Calculated properties

Cl-doped 2H-MoSe2 (P63/mmc) with 1% of Se sites substituted (3.2×10²⁰ cm⁻³), bulk layered host, neutral dopants in periodic supercell geometry, lattice held at undoped r2SCAN+rVV10 values, site sym. 3m, w/o SOC
functional: r²SCAN on r²SCAN+rVV10 geometries
remark: not checked against measurements; another form is close in energy, and other methods may prefer it
Cl-projected weight of the conduction-band edge: 1.5 %
Ec(minority spin) − Ec(majority spin): 0.021 eV

2H-WSe2 (P63/mmc) with Cl on 1% of the Se sites (3.2×10²⁰ cm⁻³), bulk layered crystal, periodic array of neutral dopants, at the undoped r2SCAN+rVV10 lattice, no spin-orbit coupling
functional: TASK on r²SCAN+rVV10 geometries
remark: not checked against measurements
Cl-projected weight of the conduction-band edge: 1.7 %
Ec(minority spin) − Ec(majority spin): 0.023 eV